[r²SCAN] amorphous In-Ga-Zn oxide (In:Ga:Zn = 5:1:6), In atom (with a share of the trapped electrons; neighbours O at 2.15, 2.21, 2.24 and 2.26 Å; nearest metal Zn at 2.72 Å; 4.64 Å from the defect) at an O vacancy holding one H (charge -1; as H on metal; the missing O was bonded to 1 In, 1 Ga and 2 Zn; nearest metals Zn at 1.9 Å, Ga at 1.9 Å, In at 2.2 Å, Zn at 2.3 Å and Zn at 3.4 Å) (remark: not checked against measurements; a learned potential made the glass; it may ionize in a larger cell; metals trap two of the electrons, and in HSE06 such forms are almost never as stable as charge +1; without the cell's charged background, about 0.2 eV higher per unit of positive charge; with the core hole its sign may differ): initial-state chemical shift of the In 1s binding energy from its mean in the defect-free film = 0.23 eV, In 1s binding energy shift without final-state effects, relative to the same atom in the absence of the defect = 0.19 eV
[harmonic transition-state theory on r²SCAN+rVV10//rev-vdW-DF2] the reaction MoF6* + Zn* → MoF5* + ZnF* on Mo(110) (remark: the same calculation in rev-vdW-DF2 missed its lab check on barriers; only an estimate, as no saddle converged; further bonds break past the saddle): log₁₀(k_−1/s⁻¹), reverse step, per site with θ = 1 for each reacting adsorbate, T = 300 °C = -5.1
[PBE0-D3(BJ)] gaseous CH3OH: shortest C-H bond length = 1.090 Å, r_max(C–H) = 1.10 Å, bond length d(C–O) = 1.41 Å, bond length d(O–H) = 0.96 Å
[PBE0-D3(BJ)/SMD//B3LYP-D4 with no outer waters] the aqueous conversion of [In(C5H7NO4)(H2O)3]⁺ (distorted octahedral, singlet, ligand bound by 1 amine N and 2 carboxyl O) to [In(C5H7NO4)(H2O)4]⁺ (pentagonal bipyramidal, singlet, ligand bound by 1 amine N and 2 carboxyl O), balanced by liquid water; ligand, in any protonation state: L-glutamate (remark: not checked against measurements): standard Gibbs free energy change at 25 °C = 29.3 kJ mol⁻¹